{"formula": "Cu3 Li3 S2 Se1", "sg": "#63", "xc": "r²SCAN+rVV10", "calculated Kane energy at the minimum direct band gap [eV]": 3.99}
{"formula": "germanium telluride (GeTe)", "sg": "#198", "case": "without spin polarization", "xc": "r²SCAN", "ΔHf [eV atom⁻¹]": 0.00, "lab value": "GeTe (R3m): formation enthalpy -33.5 kJ/mol"}
{"formula": "bismuth antimonide Bi8Sb", "sg": "#164", "xc": "r²SCAN+rVV10", "compression modulus [GPa]": 55}
{"formula": "rhodium tungsten oxide Rh2WO6", "sg": "#162", "xc": "r²SCAN", "compression modulus [GPa]": 272}